First-principles data

Compound	System	Functional	Remark	Transition-state Bader charge of the reacting O atom [e]	Transition-state Bader charge of the reacting Si atom [e]	Transition-state Bader charge of the reacting Cl atom [e]
amorphous SiO2 with 4.1 F per nm²	etch step (*O)SiF3 + Cl(g) → *O• + SiClF3(g) (Cl• breaking the last Si-O back bond, from the Si side; once the site has reacted with 1 HF), at a site where one Si atom starts bonded to F at 1.56, F at 1.56, F at 1.57, O at 1.60 Å, 1.45 nm² cell	r2SCAN+rVV10	one patch of a glass that a learned potential made; one site of one small amorphous model; the surface is metastable, as it has a lower form	-1.10	3.33	-0.51